revPBE gives a free-standing 2D crystal of ZrTiAs2Br2 (remark: doubtful) a density of states within about 0.2 eV of the Fermi energy of 0.384 states/eV per atom. PBEsol gives CsCl-type LiAu a density of states within about 0.2 eV of the Fermi energy of 0.241 states/eV per atom. PBEsol predicts that HfZr3CN3 (R3m) ([1-100] axis strained uniaxially by +0.5%) has a density of states within about 0.2 eV of the Fermi energy of 0.305 states/eV per atom, an energy relative to the unstrained structure of 0.331 meV per atom and a σ_uniaxial (tensile > 0) of 1.882 GPa. MS2 predicts that a free-standing 2D crystal of HfZrBi2Br2 has a density of states within about 0.2 eV of the Fermi energy of 0.506 states/eV per atom. r2SCAN+D3(BJ) predicts that Sn2S2SeTe (P3m1) ((0001) in-plane biaxial strain of +0.75%) has a density of states within about 0.2 eV of the Fermi energy of 0.213 states/eV per atom. MS2 predicts that NiTe (P6_3/mmc) (lattice fixed to that of CrTe) has a density of states within about 0.2 eV of the Fermi energy of 0.804 states/eV per atom, a spin polarization near the Fermi level of -22.02 % and a maximum atom-resolved spin moment of 0.779 μB. vdW-DF-cx predicts that a free-standing 2D crystal of WReS4 has a density of states within about 0.2 eV of the Fermi energy of 0.482 states/eV per atom. PBE predicts that WSiC2 (P3m1) (+2.4% biaxial strain in (10-10), no Poisson relaxation) has a density of states within about 0.2 eV of the Fermi energy of 0.369 states/eV per atom, an energy relative to the unstrained structure of 22.68 meV per atom and a mean in-plane normal stress in the tension-positive convention of 12.38 GPa.